Calculated properties

| formula | case | theory | remark | thermodynamic transition level ε(+1/-1) relative to the valence band maximum of amorphous Al2O3 [eV] |
|---|---|---|---|---|
| H_i point defect near the interface of a-Al2O3 on a-SiO2 | 3.0 Å deep in the amorphous Al2O3 measured from interface #1, number of bonds: 1 to O for charge +1 e, 2 to Al for charge -1 e | r²SCAN | one site in one model; its depth differs with its charge; the same calculation in HSE06 missed its lab check | 2.85 |